First-principles data

Formula  Symmetry  System  Theory  Remark  Result
In2Ga2B4AsP7  P1  P1 order with 26% unlike pairs  evGW@r2SCAN  doubtful: a label or description may not fit the structure that was computed  calculated band gap 0.98 eV
monoclinic indium(II) selenide  C2/m  -  HSE06+D3(BJ)  doubtful: it includes the strain energy of another functional's geometry  energy relative to the P63/mmc structure -4.60 meV/atom
Al2CrZr3C2  P3m1  -  r²SCAN  -  formation energy -0.55 eV per atom
RbCsBrI  P4/mmm  -3% uniaxial deformation along [100]  PBEsol  -  lowest optical phonon at the zone centre (negative if imaginary) 22.24 cm⁻¹; mean electronic relative permittivity 2.754; long-wavelength refractive index (mean over directions) 1.660
Ir3UB2  P6/mmm  +0.5% uniaxial deformation along [0001]  PET-OMat-S (machine-learned potential)  -  lowest optical phonon at the zone centre (negative if imaginary) 61.16 cm⁻¹
SnSb2Se2Te2  I-4m2  -  HSEsol  -  calculated band gap 0.00 eV
BiAcK2Te4  P2/m  -  r²SCAN  doubtful  electron effective mass 0.26 electron masses
In3Rh  P4_2/mnm  (110) in-plane biaxial strain of +2.25%  PBEsol  -  volume 22.4 Å³ per atom